Calculated properties

1. otherwise H-covered Si(001)-2×1 with rebonded SB steps, reaction SiHCl(g) → SiHCl* (addition to dangling bonds; the Si atom bridges the two sites) at two neighbouring rebonded atoms at a step's foot (bare Si and bare Si), 4.73 nm² cell: r2SCAN+rVV10 (remark: not checked against measurements; its electronic state is in doubt; one of the step's bonds has already formed) precursor-state adsorption energy before reaction (negative = bound) -2.28 eV